First-principles data

formula, symmetry, method, density [g/cm³], cohesive energy [eV/atom], states at Fermi level [per eV per atom]
MnCu2, "C2/m, monoclinic", r2SCAN, 8.14, 3.70, 0.348